Computed values

compound  symmetry  case  method  remark  result
RuNi₂Cu₅  C2/m  -  r²SCAN  -  ΔHf 0.13 eV/atom
ordered GaTe₀.₅S₀.₅  P3m1  P3m1 order with 33% unlike pairs  HSE06+D3  -  atomic volume 26.3 Å³ per atom
SrMg₂Pd  Cmcm  -  HSE06  -  ΔHf -0.51 eV/atom
La₂MnZnAs₂S₂  P4̄m2  +1% biaxial strain in the (100) plane  r²SCAN  -  calculated band-gap energy 0.45 eV
InScPt₂Ga₂  P3̄m1  at 2.5 GPa  r²SCAN  -  atomic volume 17.0 Å³ per atom
Ni7Al  Fm-3m  -  r²SCAN  -  atomic volume 10.7 Å³ per atom
AuSnBi  R3̄m  -  r²SCAN  -  electronic density of states near the Fermi level (within about 0.2 eV) 0.351 states/eV per atom
Pt₃CuAl₂  P3m1  -  MACE-MPA-0 (machine-learned potential)  -  ΔHf -0.53 eV/atom
CaNi₃Si₂  P6/mmm  +1% biaxial strain in the (10-10) plane  PBEsol  -  atomic volume 13.8 Å³ per atom
Al₅GaNP₃As₂  Pm  -  PBEsol  -  ΔHf -0.47 eV/atom
C6H8O4  P1  at 2 GPa  LDA  doubtful  conduction-band effective mass 2.64 m_0
Zr₄MoN₄  I4/m  -0.75% biaxial strain in the (001) plane  r²SCAN  -  electronic density of states near the Fermi level (within about 0.2 eV) 0.189 states/eV per atom; E_strain 2.820 meV/atom; half-trace of the in-plane stress tensor (compression negative) -4.636 GPa
FePt₂Ag  P4/mmm  -  PBEsol  -  net magnetic moment μ 0.87 Bohr magnetons per atom
Sr3In2O4Te2  R-3m  at 1.5 GPa  HSE06+D3(BJ)  doubtful: it relaxed to a cell whose proportions differ from the given one's by over 8%  calculated band-gap energy 0.00 eV
Sc₆MoO₁₂  R3̄  -  PBEsol0  -  calculated band-gap energy 4.73 eV
Sr₄Si₃O₁₀  I4/mmm  -  PBEsol  -  directional harmonic mean hole mass ⟨1/mh*⟩⁻¹ 1.105 m_0
MgHg₃S₃Te  P3m1  -  SCAN  doubtful: it includes the strain energy of another functional's geometry  ΔHf -0.47 eV/atom
VPd₂Au  Cmcm  -  HSE06  not the ground state; doubtful  ΔHf -0.40 eV/atom
ordered Sn₀.₅Si₆.₅Pb  P4̄2m  -2.4% biaxial strain in the (001) plane  GFN1-xTB (tight binding)  -  E_strain 9.175 meV/atom; half-trace of the in-plane stress tensor (compression negative) -2.484 GPa
InGa₅AsSb₅  P3m1  -  SevenNet-l3i5 (machine-learned potential)  -  frequency of the lowest Γ-point optical mode (negative values denote imaginary frequencies) 23.78 cm^-1
Ta₄AlW₅  P4/mmm  -  PBEsol  without LO-TO splitting  highest optical phonon frequency at Γ 347 cm^-1
NbW₃Ni₄Ge₄  Pm  +1.5% biaxial strain in the (001) plane, other dimensions held  PBEsol  -  electronic density of states near the Fermi level (within about 0.4 eV) 0.489 states/eV per atom; E_strain 9.326 meV/atom; half-trace of the in-plane stress tensor (compression negative) 7.167 GPa
tetragonal TlSe  I4/mcm  -  r²SCAN  -  frequency of the lowest Γ-point optical mode (negative values denote imaginary frequencies) 11.86 cm^-1
ordered WS₀.₇₅Se₁.₂₅  Pm  +1.6% biaxial strain in the (001) plane, other dimensions held  GFN1-xTB (tight binding)  doubtful: it relaxed to a cell whose proportions differ from the given one's by over 8%  directional harmonic mean hole mass ⟨1/mh*⟩⁻¹ 0.674 m_0; E_strain 6.092 meV/atom; half-trace of the in-plane stress tensor (compression negative) 3.280 GPa